DFT results

[r2SCAN] Cu4 Pd2 Y3 (C2/m, monoclinic): mean net atomic charge of Y from Bader analysis = 1.73 e, mean net atomic charge of Pd from Bader analysis = -1.29 e, mean net atomic charge of Cu from Bader analysis = -0.65 e
[r2SCAN+rVV10] Cu1 K2 P3 S9 (P2_1/c, monoclinic): mean net atomic charge of K from Bader analysis = 0.86 e, mean net atomic charge of Cu from Bader analysis = 0.53 e, mean net atomic charge of P from Bader analysis = 1.66 e, mean net atomic charge of S from Bader analysis = -0.80 e